{"formula": "ferroelectric LiTaO3", "sg": "R3c", "case": "(11-20) surface, 7.7 Å film", "xc": "GGA-PBEsol", "calculated band gap [eV]": 3.05, "measured": "bulk LiTaO3 (R3c): band gap = 4.7 eV"}
{"formula": "trigonal Fe2NiAl3", "sg": "P-3m1", "xc": "PET-OMat-S (machine-learned potential)", "bulk elastic modulus [GPa]": 171}
{"formula": "Sn2PbS2Se", "sg": "Cmcm", "xc": "MACE-MPA-0 (machine-learned potential)", "V/N [A^3/atom]": 26.8}
{"formula": "trigonal zinc silicon nitride(11-20) surface", "sg": "P3m1", "case": "4.6 Å film", "xc": "PBE0@PBE", "electron affinity χ [eV]": 3.73}
{"formula": "211 MAX phase Zr2AlC", "case": "neutral Al interstitial, 32-atom cell, from the pure elements", "xc": "GGA-PBE", "remark": "doubtful: it includes the strain energy of another functional's geometry", "formation energy E_f [eV]": -0.60}
{"formula": "iron diantimonide", "case": "slab cut parallel to the (010) plane, about 10 Å thick, with P for the outermost Sb", "xc": "revPBE", "work function Φ [eV]": 4.45}
{"formula": "orthorhombic MgPb(100) surface", "sg": "Pmma", "case": "16.0 Å film", "xc": "GGA-PBEsol", "remark": "doubtful: the cells may differ in a second way, such as a distortion that only some of them made, so their differences needn't come from the stated change", "mean density of states in a window of roughly ±0.2 eV centred on EF [states/eV per atom]": 0.400}
{"formula": "rhombohedral YSc2AlN4", "sg": "R3m", "xc": "PET-MAD-S 1.6 (machine-learned potential)", "remark": "without LO-TO splitting", "highest-frequency Γ mode without LO–TO splitting [cm^-1]": 703}
{"formula": "cubic Ti3AlN4", "sg": "P-43m", "xc": "PET-MAD-S 1.6 (machine-learned potential)", "E_f [eV atom⁻¹]": -1.53}
{"formula": "ZrTa4C5", "sg": "C2/m", "xc": "GGA-PBE", "mean density of states in a window of roughly ±0.4 eV centred on EF [states/eV per atom]": 0.291}
{"formula": "trigonal Sn2S2SeTe", "sg": "P3m1", "case": "neutral Se vacancy defect, 24-atom cell", "xc": "PBE+D3(BJ)", "mean density of states in a window of roughly ±0.4 eV centred on EF [states/eV per atom]": 0.283}
{"formula": "SiGeAs2O", "sg": "P21", "xc": "GGA-PBEsol", "effective mass of electrons [m_0]": 0.31}